Relaxed structures from a DFT study of InAlP2 (P-4m2) with Ge on 3.12% of the In sites (3.4×10²⁰ cm⁻³); ordered alloy, periodic array of neutral dopants, at the undoped r2SCAN lattice

They can include metastable forms, forms that only their symmetry keeps from distorting, and reference structures, such as a clean host or a free molecule. Many lattices were held, and may come from another functional.

A doped cell (32 Al, 1 Ge, 31 In and 64 P atoms, net moment 0.7 μB), relaxed in r2SCAN on the undoped crystal's lattice:
128
Lattice="16.0655 0 0 0 16.0655 0 8.0328 8.0328 11.3876" pbc="T T T"
Ge 0 0 0
In 4.017 4.017 0
In 8.033 4.016 0.001
In 12.048 4.017 0
In 0 8.033 0.001
In 4.016 8.033 -0.001
In 8.033 8.033 0
In 12.049 8.033 -0.001
In 4.017 12.048 0
In 8.033 12.049 0.001
In 12.048 12.048 0
In 3.991 16.066 0.003
In 12.075 16.066 0.003
P 16.066 1.936 1.511
P 16.066 6.009 1.546
P 16.066 10.057 1.546
P 16.066 14.129 1.511
P 4.014 2.008 1.551
P 8.033 2.009 1.553
P 12.052 2.008 1.551
P 4.017 6.025 1.552
P 8.033 6.025 1.552
P 12.049 6.025 1.552
P 4.017 10.041 1.552
P 8.033 10.041 1.552
P 12.049 10.041 1.552
P 4.014 14.058 1.551
P 8.033 14.057 1.553
P 12.052 14.058 1.551
Al 6.024 2.007 2.847
Al 10.042 2.007 2.847
Al 2.007 6.02 2.845
Al 6.025 6.024 2.847
Al 10.04 6.024 2.847
Al 14.059 6.02 2.845
Al 2.007 10.045 2.845
Al 6.025 10.042 2.847
Al 10.04 10.042 2.847
Al 14.059 10.045 2.845
Al 2.003 14.072 2.838
Al 6.024 14.058 2.847
Al 10.042 14.058 2.847
Al 14.062 14.072 2.838
Al 2.003 18.059 2.838
Al 14.062 18.059 2.838
P 6.024 4.015 4.141
P 10.042 4.015 4.141
P 14.062 4.006 4.131
P 18.069 4.006 4.131
P 6.024 8.033 4.142
P 10.042 8.033 4.142
P 14.058 8.033 4.14
P 18.073 8.033 4.14
P 6.024 12.05 4.141
P 10.042 12.05 4.141
P 14.062 12.059 4.131
P 18.069 12.059 4.131
P 6.024 16.066 4.142
P 10.042 16.066 4.142
P 14.057 16.066 4.145
P 18.074 16.066 4.145
In 8.033 4.014 5.691
In 12.052 4.019 5.694
In 16.066 4.016 5.69
In 20.079 4.019 5.694
In 8.033 8.033 5.692
In 12.048 8.033 5.697
In 16.066 8.033 5.694
In 20.083 8.033 5.697
In 12.052 12.047 5.694
In 16.066 12.05 5.69
In 20.079 12.047 5.694
In 8.033 12.051 5.691
In 4.018 16.066 5.697
In 8.033 16.066 5.694
In 12.047 16.066 5.697
In 16.066 16.066 5.696
P 8.033 6.024 7.243
P 16.066 6.025 7.248
P 8.033 10.041 7.243
P 16.066 10.041 7.248
P 8.033 14.057 7.245
P 12.048 14.057 7.247
P 16.066 14.057 7.245
P 20.083 14.057 7.247
P 8.033 18.074 7.245
P 12.048 18.074 7.247
P 16.066 18.075 7.245
P 20.083 18.074 7.247
P 12.039 6.03 7.256
P 20.092 6.03 7.256
P 12.039 10.036 7.256
P 20.092 10.036 7.256
Al 14.053 6.026 8.543
Al 18.078 6.026 8.543
Al 14.053 10.04 8.543
Al 18.078 10.04 8.543
Al 6.026 14.057 8.541
Al 10.04 14.057 8.541
Al 14.057 14.058 8.541
Al 18.074 14.058 8.541
Al 6.026 18.074 8.541
Al 10.04 18.074 8.541
Al 14.057 18.073 8.541
Al 18.074 18.073 8.541
Al 6.039 10.036 8.55
Al 10.027 10.036 8.55
Al 6.039 22.095 8.55
Al 10.027 22.095 8.55
P 14.041 8.033 9.841
P 18.09 8.033 9.841
P 10.041 12.047 9.836
P 14.057 12.05 9.836
P 18.074 12.05 9.836
P 22.09 12.047 9.836
P 10.042 16.066 9.835
P 14.057 16.066 9.836
P 18.074 16.066 9.836
P 22.09 16.066 9.835
P 10.041 20.084 9.836
P 14.057 20.081 9.836
P 18.074 20.081 9.836
P 22.09 20.084 9.836
P 9.969 8.033 9.877
P 22.162 8.033 9.877
In 16.066 8.033 11.386
In 8.033 12.024 11.385
In 8.033 20.107 11.385
